Computed values

Formula; Case; Method; Remark; log10 of the Ru(0001)/SiO2 uptake rate ratio at 150 °C; log10 of the Ru(0001)/SiO2 uptake rate ratio at 250 °C
clean Ru(0001) vs. amorphous SiO2 with 4.1 OH/nm²; "initial uptake of tricarbonyl(trimethylenemethane)ruthenium after the inhibitor benzotriazole (100 Pa; a layer with a one-molecule gap in each cell wherever it stays), precursor partial pressure 10 Pa"; transition-state theory on r2SCAN+rVV10 (no better than guessing on published processes); "this method missed its lab check on sticking probabilities; first steps on ideal surfaces, not a film's selectivity; one patch of a glass that a learned potential made; the reference surface relaxed to a lower form; the slab has a lower form; this approach missed its lab check on selectivity; uptake on Ru(0001) may be too high; uptake on SiO2 may be too low"; 7.6; 13.0